According to DSH, monoclinic Rb2K2CsF5 (C2/m) has a computed band gap of 11.54 eV.
According to HSE06, tetragonal Pd3Co (P4/mmm) (under biaxial strain of +2% in the (001) plane) (remark: without LO-TO splitting) has a top zone-centre optical mode of 252 cm⁻¹.